DFT results

Calculations on the reaction Cu(hfac)2* → Cu(CF3C(O)CC(CF3)O)(hfac)* + H* on Al-terminated θ-CuAl2(001) precovered with 10.9 H per nm² (1.83 nm² cell, hfac: hexafluoroacetylacetonate) with RPBE//rev-vdW-DF2 (remark: the barrier may be too high, as the path starts above the reactants' lowest state; the surface itself rearranges; the layer rearranges into a higher form than its reference, and a lower one may exist; a lower path, on which other bonds change too, may exist; further bonds break past the saddle) yield a saddle-point energy with respect to the gaseous reactant of 2.39 eV and an ETS(covered) − ETS(clean), both relative to the gas phase of 3.33 eV.
Calculations on Fe on Ga's site near the interface of amorphous SiO2 on amorphous InGaZnO4 (2.6 Å into the amorphous InGaZnO4 from interface 1) with HSE06 (remark: one site in one model; the glass itself may hold the carrier) yield a (+2/+1) charge transition level above the a-InGaZnO4 VBM of 0.27 eV and a (+1/0) charge transition level above the a-InGaZnO4 VBM of 0.76 eV.
With DD-PBE0 on HSE06 geometries, we obtain for As on Si's site next to Ti on Si's site in 4H-SiC (P63mc) (4H polytype, charge 0, spin 1/2, on the hexagonal site of Si and the quasi-cubic site of Si, about Cs symmetry, nucleus: Ti with 4 C at 2.01 to 2.13 Å, part of the defect and with the most spin) (remark: not checked against measurements) a nuclear quadrupole coupling constant CQ of ⁴⁷Ti of -28.8 MHz.
With DD-r²SCAN, we obtain for Pd_{Zr} in monoclinic ZrO2 (P21/c) (net magnetization 1 μB (q = -3), 0 μB (q = -4)) (remark: it has rearranged away from the named sites; a lower electronic state was found; one vibration describes it poorly; such values missed their lab check) a mean number of phonons emitted (Huang–Rhys factor) on relaxing in charge state -3 from the charge -4 geometry of 84, an effective phonon energy at charge -3, -3/-4 configuration coordinate of 21 meV, a mean number of phonons emitted (Huang–Rhys factor) on relaxing in charge state -4 from the charge -3 geometry of 70 and an effective phonon energy at charge -4, -3/-4 configuration coordinate of 22 meV.
Calculations on a CuYP2S6 monolayer isostructural with monolayer CuInP2S6 (upward-pointing dipole, relaxed from a polar starting structure) with LDA (remark: the same calculation in r2SCAN+rVV10 missed its lab check; another form is lower than the polar one) yield a height of the mobile cation above the mid-plane of the layer of 1.238 Å.
With transition-state theory with Eckart tunneling on PBE0-D3(BJ)//ωB97X-D3(BJ), we obtain for the homogeneous gas-phase protolytic reaction between VOCl3 and HI producing VOCl2I and HCl (remark: the same calculation in ωB97M-V missed its lab check on rates) a log10(k∞/cm³ molecule⁻¹ s⁻¹) at 100 °C of -20.9, a log10(k∞/cm³ molecule⁻¹ s⁻¹) at 200 °C of -19.2, a log10(k∞/cm³ molecule⁻¹ s⁻¹) at 300 °C of -18.1 and a log10(k∞/cm³ molecule⁻¹ s⁻¹) at 400 °C of -17.2.
With HSE06 (partly with r²SCAN force constants) + T-matrix and Boltzmann transport, we obtain for Ni on Al's site in wurtzite AlN (P63mc) (charge -2, 1 unpaired electron, no free-carrier scattering, 1e20 defects/cm³, averaged over directions) (remark: the same calculation in r2SCAN missed its lab check on dopants that give free carriers; the defect's scattering is probably a little low; leaves out scattering by the defect's spin or reorientation; rough, as an atom is too loosely held to be harmonic) a suppression of the phonon thermal conductivity at room temperature of 61 % and a defect-induced thermal resistivity at room temperature of 4.7 m K/kW.
Calculations on the oxygen-vacancy–hydrogen complex near the interface of amorphous-HfO2-capped monolayer MoS2 (1.1 Å into the a-HfO2 from interface 1) with HSE06+D3(BJ) (remark: one site in one model; its depth differs with its charge; this method missed its lab check) yield an isotropic part of the 95Mo hyperfine tensor at the atom with the largest spin, charge state -2 of 58.5 MHz.
Calculations on an unsupported (100) nanosheet comprising 6 cationic layers of orthorhombic Pca21-Hf0.5Zr0.5O2 (polar axis c, alternating Hf and Zr cation planes, 1×2 surface supercell, unpassivated, 1 Ba_Hf + 1 V_O per 51 Å² cell, dopants in the middle layers) with r²SCAN+rVV10 (remark: not checked against measurements) yield an average bond-vector distortion on doping, cation layer 1 counted from the higher-vacuum-level face of the undoped film of 0.15 Å, an average bond-vector distortion on doping, cation layer 2 counted from the higher-vacuum-level face of the undoped film of 0.30 Å, an average bond-vector distortion on doping, cation layer 3 counted from the higher-vacuum-level face of the undoped film of 0.45 Å, an average bond-vector distortion on doping, cation layer 4 counted from the higher-vacuum-level face of the undoped film of 0.12 Å, an average bond-vector distortion on doping, cation layer 5 counted from the higher-vacuum-level face of the undoped film of 0.04 Å and an average bond-vector distortion on doping, cation layer 6 counted from the higher-vacuum-level face of the undoped film of 0.02 Å.
Calculations on the (Ge_{Al} + Hf_{Al}) complex in alpha-Al2O3 (charge 0, atom: Ge with 3 O at 1.87 Å, part of the defect) with PBEsol ΔSCF on r²SCAN geometries (remark: such values missed their lab check) yield a Ge 2p BE shift referenced to the germanium-on-aluminum defect with charge +1 of -2.13 eV.
With rev-vdW-DF2, we obtain for a bilayer of GaSe-type Ga2SSe (S-Ga-Ga-Se from the bottom) on ZrS2 in AbC BccB stacking (bottom-up stacking notation, uppercase anions, strained into a commensurate 1×1 cell) (remark: not checked against measurements; sensitive to the choice of valence shells) an energy relative to AbC AbbA stacking of 18.52 meV per unit cell and an interlayer distance between facing atomic planes of 3.102 Å.
With r2SCAN, we obtain for one additional H atom incorporated in an amorphous Cu60Zr40 matrix (averaged over supercells, rate-determining saddle of the easiest path percolating through the periodic cell) (remark: a learned potential made the glass) a distance from H to the nearest host atom of 1.66 Å and a Nc of H of 3.7.
Calculations on a shorted capacitor of polar (Pca21) Hf0.5Zr0.5O2 (001) between Ta-ended TaN(111) electrodes (8 cation planes thick, ordered alloy, rock-salt TaN strained to fit the film, abrupt single-domain model, polarization counted from cubic fluorite, with 1/2 O added and 1/2 H added for each outermost cation at its top interface, polarized toward the top interface) with PBEsol with a finer k-mesh on r²SCAN+rVV10 geometries (remark: not checked against measurements; an electrode reconstructed; an electrode reconstructed in the reference capacitor; includes any change in the interface's reconstruction) yield an energy of OH addition to the stoichiometric interface with respect to O2 and H2 at 0 K, uncorrected of -5.00 eV per OH added.
With r²SCAN-D4//ωB97X-D3(BJ), we obtain for the gas-phase oxidative addition Ru(acac)2(CO) + N2H4 → Ru(acac)2(NH2)2(CO) (acac: acetylacetonate) (remark: the same calculation in ωB97M-V missed its lab check on transition metals' reaction enthalpies; a species has a lower, rearranged form) a ΔrH(298 K) of -63.0 kJ mol⁻¹.
With r²SCAN molecular dynamics, we obtain for a knocked-on tellurium atom in Sb2Te3 (tetradymite structure, primary knock-on atom coordinated by 3 Sb, 140-atom simulation cell at 0 K with the r2SCAN+rVV10 lattice, Miller-Bravais recoil direction [0.93 -1 0.07 -0.01], 36° from the nearest bond direction, straight-line path passing 1.8 Å from the Sb atom 2.4 Å ahead, single 8.29 eV recoil event) a final N_vac(Sb) of 0.00, a final N_vac(Te) of 1, a total number of atoms left in interstitial, off-lattice or antisite positions of 2, a number of atoms relocated to another lattice site of their own species of 0.00 and a final distance of the primary recoil atom from its original lattice site of 4.4 Å.
Calculations on the InP (10-10) surface (P63mc) (In atom 1.33 Å beneath the top atom of a 18.0 Å wurtzite slab, relaxed with 1×1 periodicity, cleaved between layers separated by 2.41 Å, In and P exposed on each face) with r2SCAN yield an outward displacement from the ideal bulk position of 0.11 Å, an in-plane displacement from the bulk position of 0.06 Å, a QTAIM atomic charge of 0.94 e and a minimum In-P distance of 2.556 Å.